Simulation summary

| formula | symmetry | system | method | theoretical bandgap [eV] |
|---|---|---|---|---|
| SiSn | R-3m | (0001) surface, 13.7 Å film, hydrogen-capped | PBE+D3 | 0.71 |